When the etch step *Ga + *OH + HF(g) + HF(g) → *Ga-F + HF(g) + H2O(g) (HF turning OH into H2O, with a second HF as the proton's relay) on GaAs(110), with one OH on each top Ga and one H on each top As (1.35 nm² cell) is calculated with transition-state theory on r2SCAN+rVV10 (remark: not checked against measurements; the products lie above the transition state; the surface is metastable, as it has a lower form), the base-10 logarithm of the forward rate constant in s⁻¹ at 25 °C, with the adsorbed state as the initial state is 10.6, the base-10 logarithm of the forward rate constant in s⁻¹ at 250 °C, with the adsorbed state as the initial state is 11.0 and the base-10 logarithm of the forward rate constant in s⁻¹ at 600 °C, with the adsorbed state as the initial state is 11.2. When pseudomorphic Co/Al(111) is calculated with RPBE (remark: the same calculation in r2SCAN+rVV10 missed its lab check on wetting), the energy per atom to add ML 1, referenced to strain-free bulk metal (negative if wetting) is 0.51 eV, the layer-resolved formation energy per atom, ML 2, relative to unstrained bulk metal is 0.21 eV, the layer-resolved formation energy per atom, ML 3, relative to unstrained bulk metal is 0.33 eV, the γ(1 ML/substrate) − γ(bare substrate), with μ$_{metal}$ = E$_{bulk}$ is 1.14 J/m², the E$_b$(1 ML) = (E$_{slab}$ + N E$_{atom}$ − E$_{ML}$/slab)/N is 3.84 eV and the burial energy per atom of the first monolayer, below the substrate's top layer is -0.94 eV. We ran r2SCAN+rVV10 on single Li atom on freestanding monolayer 1H-MoS$_2$ with one Mo and three adjacent S atoms removed from the upper face (remark: this method missed its lab check) and found that its E$_b$ at the lowest-energy site, relative to the free atom (positive = bound) is 2.83 eV, its ΔE$_{TS}$ for atom permeation, referenced to the gas-phase atom is -2.53 eV, its ΔE at the most stable site vs. bulk Li is -1.20 eV, its formation energy of the pass-through transition state, referenced to bulk Li is -0.91 eV, its most favorable site energy, adatom on the perfect sheet as reference is -0.92 eV and its energy difference between the penetration transition state and an adatom on the pristine sheet, positive if the transition state is higher is -0.62 eV. When the O-transfer channel of the gas-phase MoOF$_4$ + CO reaction leading to MoF$_4$ + CO$_2$ is calculated with transition-state theory with Eckart tunneling on ωB97M-V//ωB97X-D3(BJ) (remark: this method missed its lab check on rates; spin-contaminated; part of the path wasn't followed, so the barrier may be higher; needs a change of spin, so may be far slower), the common logarithm of the limiting high-pressure second-order rate constant in cm³/(molecule·s) at 100 °C via the singlet pathway is -40.8, the common logarithm of the limiting high-pressure second-order rate constant in cm³/(molecule·s) at 200 °C via the singlet pathway is -34.8, the common logarithm of the limiting high-pressure second-order rate constant in cm³/(molecule·s) at 300 °C via the singlet pathway is -30.9 and the common logarithm of the limiting high-pressure second-order rate constant in cm³/(molecule·s) at 400 °C via the singlet pathway is -28.1. When AlMe3 adsorbed on bare wurtzite ZnO(10-10) (coverage 0.75 per nm², reacted: split into AlC2H6 (on O and Zn) and CH3 (on Zn), 1 Al-C bond opened) is calculated with HSE06-D3//r2SCAN+rVV10 (remark: not checked against measurements; counts from the monomer, though the vapour can be largely dimers; other products may be lower), the E$_{ads}$ for reactive adsorption from the gas phase (negative if exothermic) is -2.83 eV. We ran r2SCAN on Sc-doped layered hexagonal GaN (8.33% of cation sites, layers held flat) (epitaxially strained to the (0001) plane of the wurtzite phase at -3% biaxial strain, single Ga$_{44}$Sc$_4$N$_{48}$ SQS) (remark: not checked against measurements) and found that its a is 3.116 Å and its cell length c is 5.909 Å. We ran RPA@PBEsol//r2SCAN+rVV10 on the reaction O(surface) + 2 HBr(g) → 2 Br(surface) + H2O(g) on initially bare m-HfO$_2$($\bar{1}$11) after substitution of 3.1 O/nm² by 2 Br per O removed (cell area 1.31 nm²) (remark: not checked against measurements) and found that its avg. reaction energy, zero to current coverage is -1.68 eV. When the gas-phase dissociative electron attachment e⁻ + AlMe2(PH3) → AlMe(PH3)⁻ + CH3 is calculated with PBE0-D3(BJ)//ωB97X-D3(BJ) (remark: not checked against measurements), the thermodynamic energy threshold E$_{thr}$ at 0 K is 2.04 eV. We ran PBEsol + Boltzmann transport with a constant mean free path on LuPt2Si2 (I4/mmm) (r2SCAN structure) (remark: the same calculation in r2SCAN missed its lab check; a component's sign depends on the scattering that is assumed) and found that its ordinary low-field Hall coefficient R$_H$ for B ∥ a at 295 K (negative for electrons) is 1.86 ×10⁻¹⁰ m³/C, its low-field ordinary Hall coefficient R$_H$ at 295 K for B ∥ c is 0.497 ×10⁻¹⁰ m³/C and its low-field ordinary Hall constant at 295 K, averaged over field directions (positive if hole-like) is 1.41 ×10⁻¹⁰ m³/C. We ran LAK on r2SCAN geometries on an O atom (bonded to 1 In and 2 Ga; 3.13 Å from the defect) at an O vacancy (charge 0; the missing O was bonded to 2 In and 1 Ga; nearest metals In at 1.8 Å, In at 2.3 Å, Ga at 2.6 Å, Ga at 3.0 Å and Ga at 3.3 Å) in amorphous multicomponent oxide with In, Ga and Zn cations in a mole ratio of 3:2:1 (remark: such values missed their lab check; a learned potential made the glass; it may ionize in a larger cell) and found that its ¹⁷O C_Q is 5.58 MHz. We ran HSE06 on Be on the Si site in 3C-SiC (F$\bar{4}$3m, #216) (ground-state structure at each charge state q) (remark: the spin is unsure; not checked against measurements) and found that its ε(0/-1) − E$_{VBM}$ at ΔV/V = -1.5% (hydrostatic) is 0.455 eV, its ε(0/-1) − E$_{VBM}$ at ΔV/V = +1.5% (hydrostatic) is 0.450 eV, its E$_v$-referenced 0/-1 charge-state transition energy at -2% biaxial strain in the (001) plane, most favourable orientation is 0.430 eV, its E$_v$-referenced 0/-1 charge-state transition energy at +2% biaxial strain in the (001) plane, most favourable orientation is 0.349 eV, its (0/-1) charge transition level above the VBM at -1% strain under uniaxial stress along [110], most favorable defect orientation is 0.388 eV and its (0/-1) charge transition level above the VBM at +1% strain under uniaxial stress along [110], most favorable defect orientation is 0.436 eV. We ran HSE06 on r2SCAN geometries on an In atom (bonded to 6 O; 3.31 Å from the defect) at an O vacancy holding two H (charge 0; as two H on metals; the missing O was bonded to 2 In, 1 Ga and 1 Zn; nearest metals Zn at 1.9 Å, In at 2.2 Å, Ga at 2.3 Å, In at 2.6 Å and Zn at 3.1 Å) in amorphous multicomponent oxide with In, Ga and Zn cations in a mole ratio of 2:1:2 (remark: such values missed their lab check, which had only other elements; a learned potential made the glass; includes a lasting rearrangement of the glass) and found that its ¹¹⁵In C_Q is -146 MHz.